First-principles data

Task: estimate the r2SCAN+U+rVV10 result for FeCl (F-43m).
Answer: ρ 3.66 g/cm^3 and energy relative to competing phases 638 meV per atom

Q: What does r2SCAN+U give for Li₃Cr₃SiO₈ (P2/m, No. 10)?
A: The V/N is 9.0 A^3/atom.

Task: estimate the r2SCAN+rVV10 result for NiCoFe2Se8 (P2).
Answer: calculated band-gap energy 0.00 eV

Task: estimate the r2SCAN+U result for Na₂Co₅I₁₂ (P2/m, No. 10) (remark: the magnetic order is undecided).
Answer: net spin moment 0.00 Bohr magnetons per atom